First-principles data

Within RPBE, interstitial N at the Σ5 (310)[001] symmetric tilt grain boundary in RuAl with the CsCl structure (one solute atom per 0.84 nm²) (remark: not checked against measurements) is found to have a segregation energy at the most stable site, relative to an interstitial site in bulk RuAl (negative = favourable) of -0.72 eV.